According to r²SCAN, cleavage through a sheet of Al on Cu sites in the (100) plane of Cu (Fm-3m) (3.92 Al per nm² or 1 per 4 primitive cells of the plane, neutral cell, cut between atomic planes 1.79 Å apart, with Al on the relaxed surface after cleaving) has a Bader charge of Al of 1.22 e, a shortest Al-Cu distance of 2.528 Å and a height of Al above the outermost host atom of 0.06 Å. At the r2SCAN+rVV10 level, the band of the skeletal bend at CH bonded to two C and Ru (mixed with the antisymmetric Ru-C stretch of CH bonded to two C and Ru; the lower in wavenumber of 2 such; 2 modes per cell) at the reacting site before the step O-Ru(C5H5)* + HCOOH → O-Ru(O2CH)* + CpH (earlier: RuCp2 binds at O-H and loses Cp as CpH) on low-cristobalite SiO2(101) (single-silanol coverage: 4.9 nm⁻²) (1.6 nm² cell) (remark: not checked against measurements) shows an infrared intensity (per cell, field normal to the surface) of 1.5 km/mol. At the HSE06 on r2SCAN+rVV10 geometries level, (Y, Ta):HfO2, antipolar orthorhombic Pbca, Y/(all cations) = 6.25%, Ta/(all cations) = 6.25% (clamped to the polar phase's (001) plane at 0% biaxial strain, in its own lowest orientation, one quasi-random Hf28Y2Ta2O64 cell) (remark: not checked against measurements) shows a highest filled level relative to the polar Pca21 film's (aligned at the anions) of -0.12 eV and a lowest empty level relative to the polar Pca21 film's (aligned at the anions) of -0.10 eV. At the HSE06 ΔSCF on r2SCAN+rVV10 geometries level, a C atom (in C9H24HfN3; bonded to 3 H and N; one of 3 alike) of the adsorbed product of the step O-H* + Hf(NEtMe)4 → O-Hf(NEtMe)3* + HNEtMe on HfO2(-111) (monoclinic, hydroxylated, 2.3 terminal OH nm⁻² + 2.3 bridging OH nm⁻²) (coverage 0.76 per nm²) (remark: not checked against measurements; the product may have lower forms) shows a core-level C 1s binding-energy shift (relative to C bonded to 3 H and N in gaseous Hf(NEtMe)4, a mean over 4 such atoms) of -0.10 eV. At the DD-r2SCAN level, a vacancy–Ca defect pair (V_Al–Ca_Al) in aluminium nitride (AlN) (net spin 0 μB at charge 0 and 1 μB at charge -1) shows a mass-weighted displacement ΔQ between the charge states (0/-1) of 1.55 amu^½ Å and a largest displacement of an atom between the charge states (0/-1) of 0.14 Å. At the HSE level, Zn on Si's site next to interstitial Co in diamond cubic Si (Fd-3m) (in its lowest form at each charge) (remark: the spin is unsure) shows a relaxation volume (charge 0) of 5.7 Å³, a slope of the formation energy with tensile biaxial strain in the (001) plane (charge 0, minimum over orientations) of -71 meV/%, a slope of the formation energy with tensile biaxial strain in the (001) plane (charge 0, maximum over orientations) of -30 meV/%, a slope of the formation energy with tensile strain under uniaxial stress along [110] (charge 0, minimum over orientations) of -48 meV/% and a slope of the formation energy with tensile strain under uniaxial stress along [110] (charge 0, maximum over orientations) of 20 meV/%. At the PBEsol ΔSCF on r2SCAN+rVV10 geometries level, an O atom (in C8H20N2OTa; bonded to H and Ta; accepting an H bond from O) of the adsorbed product of the step O-Ta(NtBu)(NEt2)2* + H2O → O-Ta(NtBu)(NEt2)(OH)* + HNEt2 (earlier: Ta(NtBu)(NEt2)3 binds at O-H and loses NEt2 as HNEt2) on hydroxylated hexagonal La2O3(0001), with 10.0 OH per nm² (coverage 0.83 per nm²) (remark: not checked against measurements; one of several forms of this termination; the surface is metastable, as it has a lower form; the product may have lower forms; a little less sure, as it converged slowly) shows a core-level O 1s binding-energy shift (relative to O bonded to 2 H in gaseous H2O) of -4.55 eV. At the RPBE level, copper at the coincidence-lattice interface between Ir(111) and the N-terminated (000-1) face of wurtzite-structure AlN (one solute atom per 0.77 nm², matched at 4:3 surface cells, rotated by 30°, AlN strained by 1% and 1%) (remark: the same calculation in r2SCAN missed its lab check; an idealized interface, with no sites tried inside the AlN; the fracture surfaces are metastable) shows a Rice-Wang change in the work of separation per solute atom (negative if embrittling) (solute on the Ir fracture surface) of -1.28 eV. According to r2SCAN on HSE06 geometries, Rh on the Zr site in monoclinic zirconium(IV) oxide (P21/c) (charge +1, spin 1, about C1 symmetry, nucleus: Zr with 7 O at 2.03 to 2.32 Å, 3.45 Å from the atom with the most spin) (remark: hardly checked against measurements for such a metal; the isotropic part lacks core polarization; in a test radical the isotropic part was over 25% off the all-electron value) has an axial ⁹¹Zr hyperfine coupling b (A∥ = a + 2b) of -0.86 MHz. According to PBE0-D3(BJ)/SMD//B3LYP-D4, aqueous-phase scission of the tungsten–oxygen bond in WO2(OH)-OWO2OH (a molecular model for WO3) by HF (6 further explicit waters, etchant at 1 mol/L, a path on which the metal first binds the new group) (remark: this method missed its lab check; the change with temperature is unreliable; the metal has fewer neighbors than in many solids, so may react far more easily than its film; the metal may hold too few waters; ωB97M-V's barriers on metals are below measured ones; forms with a further bridge, which can be much lower, were left out) has a log10 of the Eyring rate per bond in s⁻¹ (80 °C, 1 mol/L of etchant) of 4.9. According to rev-vdW-DF2, freestanding 1T-PtSe2 monolayer with one S adatom (remark: depends on the cell's size; not checked against measurements) has a formation energy when neutral (from α-S) of 0.43 eV. According to r²SCAN, cleavage along a (0001) plane doped with V at Ru sites in elemental ruthenium (Ru) (P63/mmc) (3.95 V per nm² or 1 per 4 primitive cells of the plane, neutral cell, cut between atomic planes 2.13 Å apart) (remark: this method missed its lab check; r2SCAN probably overstates the clean faces' magnetism) has a change in the relaxed work of separation per V atom (its segregation energy from the crystal to the new surface, negative if it embrittles) of 0.07 eV and a relative change in the relaxed work of separation (from the pure crystal's) of 0.8 %. At the r2SCAN molecular dynamics level, the recoil ejection of Mg from the surface of fluorinated MgO(111), with 13.1 bridging F per nm² (kick along the outward normal to the Mg atom, which has 3 Mg-O and 3 Mg-F bonds to the surface and lies 0.96 Å below the highest atom, 0.91 nm² cell at 0 K, one trajectory after a recoil of 16.58 eV) shows a magnetic moment within the Mg's atomic spheres (at 4.75 fs) of 0.00 μB, a magnetic moment within the Mg's atomic spheres (at 9.74 fs) of 0.00 μB, a magnetic moment within the Mg's atomic spheres (at 14.03 fs) of 0.00 μB, a magnetic moment within the Mg's atomic spheres (at 19.34 fs) of 0.00 μB, a magnetic moment within the Mg's atomic spheres (at 24.07 fs) of 0.00 μB and a magnetic moment within the Mg's atomic spheres (at 30.46 fs) of 0.00 μB. According to r2SCAN ΔSCF on HSE06 geometries, an O atom (bonded to 2 Si at 1.61 to 1.62 Å with an angle of 155°; 4.1 Å from the defect's centre; 0.3 Å into the amorphous SiO2 from the interface) at a Si vacancy with added 3 H (charge 0; spin moment 1 μB; 3.3 Å into the Si from the interface) in a stack of SiO2 on Si(001) (model 3) (remark: atoms' shifts narrowly missed their lab check; one small model of the interface; the mean of any spin-split line) has a core-level O 1s binding-energy shift (relative to the mean line inside the amorphous SiO2 without the defect) of -0.97 eV. At the r²SCAN level, an O atom (bonded to 3 In and 1 Zn; 3.51 Å from the defect) at an O vacancy with one H 2.3 Å away (charge -1; as H on metal; the missing O was bonded to 2 In and 2 Zn; the metals nearest to the vacant site are Zn at 1.6 Å, In at 1.8 Å, Zn at 1.9 Å, In at 2.3 Å and Ga at 3.4 Å) in a-InGaZnO4 (cooling rate 270 K/ps) (remark: such values missed their lab check; a learned potential made the glass; it may ionize in a larger cell; metals trap two of the electrons, and in HSE06 such forms are almost never as stable as charge +1) shows a quadrupole coupling C_Q of ¹⁷O of 3.28 MHz and a field-gradient asymmetry η of 0.76. At the rev-vdW-DF2 with HSE06 band edges level, an Al interstitial in zirconium(IV) silicate (ZrSiO4) (I41/amd) (with the pure elements as reservoirs) (remark: a lower state may be missing; an unsure finite-size correction; not checked against measurements) shows a formation energy with Fermi level in mid gap of 0.23 eV and a most stable charge with Fermi level in mid gap of 3 e. According to r2SCAN+rVV10//rev-vdW-DF2, the reaction Mo((CH3)3CN)2(N(CH3)2)2* → Mo((CH3)3CN)(N(CH3)2)2* + (CH3)3CN* on Si-terminated Mo3Si(110) (remark: the same calculation in rev-vdW-DF2 missed its lab check; the barrier may be far too high, as the path may not begin at the reactant's lowest pose) has an activation barrier from the adsorbed reactant of 1.48 eV. At the LAK with a full core hole on r2SCAN geometries level, an O atom (neighbours Zn at 1.98 Å (which has 4 O), In at 2.15 Å (5 O), In at 2.21 Å (6 O), In at 2.22 Å (5 O)) in amorphous In-Zn-O with In:Zn = 2:1 (defect-free, quenched sample 8, 1 eV broadening, energy scale calibrated to ZnO's measured peak) (remark: not checked against measurements; a learned potential made the glass) shows a peak cross-section of the O K-edge absorption (1st of 3 peaks) of 1.00 Mb, a peak cross-section of the O K-edge absorption (2nd of 3 peaks) of 0.87 Mb and a peak cross-section of the O K-edge absorption (3rd of 3 peaks) of 0.45 Mb. At the ωB97M-V/SMD//B3LYP-D4 level, the aqueous cleavage of the Si-O bond of Si(OH)2F-OSi(OH)3 (a cluster model of SiO2) by HF2⁻ (4 further explicit waters, etchant at 1 mol/L, associative path) (remark: this method missed its lab check) shows an electronic energy of the reactant complex relative to the separated reactants of -83.2 kJ/mol, an electronic energy of the first transition state relative to the separated reactants (Si-F forms and H transfer) of -57.6 kJ/mol, an electronic energy of the intermediate relative to the separated reactants (adduct) of -81.7 kJ/mol and an electronic energy of the product complex relative to the separated reactants of -104.9 kJ/mol. According to B2GP-PLYP-D3(BJ)//ωB97X-D3(BJ), the gas-phase dissociative electron attachment e⁻ + MgCl(NEtMe) → Mg(NEtMe)⁻ + Cl (remark: not checked against measurements) has a thermochemical threshold energy at 0 K of 3.78 eV. At the r²SCAN level, heavily silicon-doped BAs (F-43m, 1.1×10²¹ dopant atoms/cm³ on 3.12% of the arsenic sites) (periodic array of neutral dopants, at the undoped r2SCAN lattice, no spin-orbit coupling) (remark: not checked against measurements) shows a calculated band gap of the undoped host of 1.364 eV. At the rev-vdW-DF2 on r2SCAN+rVV10 geometries level, lone rhenium adatom on suspended monolayer 1H-MoSe2 with one oxygen dopant replacing an Se atom of the upper face (remark: not checked against measurements; a trap on the path costs more to leave; leaving the opening costs more) shows a barrier to pass through the sheet from where it lands (from above) of 0.21 eV and a barrier to pass through the sheet from where it lands (from below) of 1.65 eV. At the PBE0-D3(BJ) on r2SCAN+rVV10 geometries level, the reaction P-O + HBr → P-Br + H-O of one molecule with one P-O bond in Si32P4O74 supercell representing PSG with Si/P = 8 (at one 1.56 Å bond picked as typical, with the attacked P bonded to 4 O, and the leaving O to 1 P and 1 Si at an angle of 127° to the bond) (remark: not checked against measurements; the glass is a bond-switching model) shows an energy of the molecule beside the bond before it reacts (relative to the free gas and the empty glass) of -0.23 eV. According to RPBE on r2SCAN+rVV10 geometries, an isolated In atom on suspended defect-free single-layer 2H-WSe2, strained 4% biaxially in tension (remark: not checked against measurements) has a barrier to pass through the sheet from where it lands of 4.09 eV. At the r²SCAN level, interstitial N near the interface of amorphous HfO2 on amorphous In3GaZn2O8 (0.6 Å into the amorphous In3GaZn2O8 from interface 2, bonded to 2 O at charge +3, bonded to 2 Hf + 1 In + 1 O at charge -1) (remark: one site in one model; the glass itself may hold the carrier; includes a wider rearrangement of the stack; not converged with the cell's size; the same calculation in HSE06 missed its lab check) shows a transition level above valence band of amorphous In3GaZn2O8 (+3/+2) of 0.61 eV, a transition level above valence band of amorphous In3GaZn2O8 (+2/+1) of 1.07 eV and a transition level above valence band of amorphous In3GaZn2O8 (+1/0) of 0.95 eV. According to r²SCAN, a Ga atom (bonded to 4 O; 3.74 Å from the defect) at an O vacancy (charge +2; the missing O was bonded to 2 In and 1 Ga; nearest metals Ga at 2.1 Å, In at 2.4 Å, In at 2.4 Å, In at 3.5 Å and Ga at 3.7 Å) in amorphous 3:2:1 indium-gallium-zinc oxide (remark: such values missed their lab check; a learned potential made the glass) has a quadrupole coupling C_Q of ⁷¹Ga of 4.7 MHz and a field-gradient asymmetry η of 0.89. At the r²SCAN level, polar orthorhombic (Pca21) HfO2 with uncompensated vacancies on 3.12% of the O sites ((111) film at +2% biaxial strain, Hf32O62 cell, uniform polarization reversal with oxygen crossing the cation planes, through Pbcm) (remark: not checked against measurements) shows a switching barrier of 184.8 meV per formula unit, an energy of the reversed state relative to the start, with the dopants left in place of 0.0 meV per formula unit and a spontaneous polarization (half the charge switched along c) of 71.9 μC/cm². At the DD-PBE0 on HSE06 geometries level, an O–C defect pair (O_C–C_Si) in 3C-carborundum (F-43m) (3C polytype, charge +1, spin 1/2, about C3v symmetry, nucleus: Si with 4 C at 1.87 to 1.94 Å, 3.05 Å from the atom with the most spin, mean of 6 alike) (remark: the isotropic part lacks core polarization) shows an isotropic ²⁹Si hyperfine coupling a of -12.5 MHz and an axial ²⁹Si hyperfine coupling b (A∥ = a + 2b) of -2.01 MHz. At the rev-vdW-DF2 level, a bilayer of α-In2Se3-type Al2Te3, top layer fourfold side down and bottom layer fourfold side up, sliding from AcBbA BcCaB to AcBbA CaAbC stacking (sites lettered from the bottom, anions in capitals) (remark: not checked against measurements; sensitive to the choice of valence shells; a change to the β form may be easier than sliding) shows a sliding barrier of 19.46 meV per unit cell and a sliding barrier per area of 1.340 meV/Å². At the r²SCAN level, In migration by the vacancy mechanism in NbAl3 (I4/mmm) (on Al's site, paired with a vacancy of Al) (remark: not checked against measurements) shows a solute-vacancy binding energy (positive if they attract) of 0.17 eV. According to optB88-vdW//rev-vdW-DF2, Si2Cl6 on Si-terminated NiSi2(111) with 5.2 preadsorbed CO per nm² (1.15 nm² cell) (remark: the same calculation in rev-vdW-DF2 missed its lab check on clean surfaces) has an adsorption energy (negative if bound) of -0.85 eV and a change in adsorption energy from the clean surface (positive if weaker) of -0.19 eV. According to r²SCAN, P replacing Si at the (111) twin boundary in NiSi with the MnP structure (substituting for Si 1.1 Å from the boundary plane, one solute atom per 1.14 nm²) (remark: not checked against measurements) has a segregation energy from a substitutional site in bulk NiSi (negative if bound) of -0.41 eV.